Calculated properties

[HSE06] C [Fd-3m], substitutional gold impurity, charge 0, spin 3/2, about Td symmetry, nucleus: Au with 4 C at 1.91 Å, part of the defect and with the most spin (remark: transition-metal guests' couplings missed their lab check; the orbital term is left out, and may be large): A_iso(¹⁹⁷Au) = -84.7 MHz, ¹⁹⁷Au hyperfine anisotropy parameter (A∥ − a_iso)/2 = 0.00 MHz
[r2SCAN on HSE06 geometries] Si, substitutional gold impurity adjacent to a vanadium interstitial, charge +2, spin 1, about C2v symmetry, nucleus: Au with 4 Si at 2.42 to 2.48 Å and 1 V at 2.75 Å, part of the defect, 2.75 Å from the atom with the most spin (remark: transition-metal guests' couplings missed their lab check): A_iso(¹⁹⁷Au) = 6.98 MHz, ¹⁹⁷Au hyperfine anisotropy parameter (A∥ − a_iso)/2 = -3.31 MHz
[r2SCAN on HSE06 geometries] MgO, gold dopant on a magnesium site, charge +1, spin 1, about Oh symmetry, nucleus: Au with 6 O at 2.17 Å, part of the defect and with the most spin (remark: transition-metal guests' couplings missed their lab check; the orbital term is left out, and may be large): A_iso(¹⁹⁷Au) = -132 MHz, ¹⁹⁷Au hyperfine anisotropy parameter (A∥ − a_iso)/2 = 0.00 MHz
[r2SCAN on HSE06 geometries] sapphire (Al2O3), gold dopant on an aluminum site, charge 0, spin 1, about C3 symmetry, nucleus: Au with 6 O at 2.06 to 2.16 Å, part of the defect and with the most spin (remark: transition-metal guests' couplings missed their lab check; the orbital term is left out, and may be large): A_iso(¹⁹⁷Au) = -128 MHz, ¹⁹⁷Au hyperfine anisotropy parameter (A∥ − a_iso)/2 = -1.50 MHz
[PBEsol on HSE06 geometries] GaP, gold dopant on a gallium site, charge -1, spin 1/2, about Cs symmetry, nucleus: Au with 4 P at 2.40 to 2.42 Å, part of the defect, 2.42 Å from the atom with the most spin (remark: transition-metal guests' couplings missed their lab check; the orbital term is left out, and may be large): A_iso(¹⁹⁷Au) = -17.5 MHz, ¹⁹⁷Au hyperfine anisotropy parameter (A∥ − a_iso)/2 = 11.6 MHz